formula & case & functional & mean W-W bond length between added atoms and the substrate [Å] \\
\hline
bcc W(110) with one adsorbed W atom per cell & slab supercell with a 114 Å² surface area per side & r2SCAN & 2.61 \\